Computed values

(11-20) ordered GaP0.8As0.2 surface [R3m], 3.9 Å film / PET-OMAD-S+D3(BJ) (machine-learned potential) / E_surf: 0.95 J m-2
(010) ordered CdSe0.25Te0.75 surface [Cm], 4.6 Å film / GGA-PBE / E_surf: 0.15 J m-2
(100) Pb2Si3C5 surface [C2], 3.7 Å film / GGA-PBE / E_surf: 1.23 J m-2
CdZnSeTe [R3m], (11-20) surface, 19.7 Å film / LDA (remark: doubtful: it includes the strain energy of another functional's geometry) / E_surf: 0.41 J m-2
(110) B2 HfRu surface [Pm-3m], 13.6 Å film / r²SCAN (remark: doubtful: it includes the strain energy of another functional's geometry) / E_surf: 2.51 J m-2
hafnium cobalt nickel silicide (HfCoNiSi2) [I-4m2], (100) facet, 5.6 Å film / r²SCAN (remark: doubtful) / E_surf: 2.54 J m-2
strontium tin phosphide (SrSnP) [P4/nmm], (100) facet, 10.8 Å film / PET-OMAD-S (machine-learned potential) / E_surf: 0.72 J m-2
(110) Na2HF surface [P4/mmm], 4.7 Å film / SevenNet-l3i5+D3(BJ) (machine-learned potential) / E_surf: 0.39 J m-2
(11-20) 2H-ZnS surface, 11.3 Å film / LDA (remark: doubtful: it includes the strain energy of another functional's geometry) / E_surf: 0.60 J m-2
tantalum arsenide (TaAs) [I41md], (100) facet, 3.4 Å film / PET-OMAD-S (machine-learned potential) / E_surf: 1.97 J m-2
(11-20) hexagonal close-packed Ir surface, 5.5 Å film / LDA (remark: doubtful: it includes the strain energy of another functional's geometry) / E_surf: 3.72 J m-2
(010) AgGaSeTe surface [Cc], 4.3 Å film / PET-OMAD-S (machine-learned potential) / E_surf: 0.27 J m-2
NiPt intermetallic [P-6m2], (11-20) facet, 6.7 Å film / vdW-DF-cx (remark: doubtful: it includes the strain energy of another functional's geometry) / E_surf: 2.61 J m-2
MgGeN2 [P3m1], (11-20) surface, 9.6 Å film / PET-OMat-S (machine-learned potential) / E_surf: 1.06 J m-2
(11-20) ZnSiAsBi surface [R3m], 4.2 Å film / PET-OMAD-S (machine-learned potential) / E_surf: 0.50 J m-2
YAl4N5 [C2/m], (100) surface, 13.0 Å film / PET-OMat-S (machine-learned potential) / E_surf: 2.18 J m-2
TiPt8 intermetallic [I4/mmm], (001) facet, 7.9 Å film / rev-vdW-DF2 (remark: doubtful: it includes the strain energy of another functional's geometry) / E_surf: 2.54 J m-2
rock-salt NaCl [Fm-3m], (110) surface, 7.9 Å film / LAK (remark: doubtful: it includes the strain energy of another functional's geometry) / E_surf: 0.44 J m-2 [measured: NaCl (Fm-3m): surface energy = 0.3 J/m² (single crystal)]
(11-20) wurtzite GaP surface, 5.8 Å film / GGA-PBEsol (remark: doubtful: it includes the strain energy of another functional's geometry) / E_surf: 0.82 J m-2 [measured: GaP (zinc-blende, F-43m): surface energy = 1.9 J/m² ((110) face)]
niobium arsenide (NbAs2) [C2/m], (110) facet, 12.4 Å film / GGA-PBE (remark: doubtful: it includes the strain energy of another functional's geometry) / E_surf: 1.26 J m-2
(100) InGa2PAs2 surface [Imm2], 8.1 Å film / GGA-PBEsol / E_surf: 0.65 J m-2
(100) ordered InAs0.5Sb0.5 surface [Pmn21], 6.8 Å film / PET-OMat-S (machine-learned potential) / E_surf: 0.40 J m-2
(010) monoclinic CaC2-II surface, 8.2 Å film / PET-MAD-S 1.6+D3(BJ) (machine-learned potential) / E_surf: 1.07 J m-2
lithium silver palladium hydride (LiAg3Pd2H4) [Amm2], (010) facet, 9.2 Å film / r²SCAN (remark: doubtful: it includes the strain energy of another functional's geometry) / E_surf: 0.66 J m-2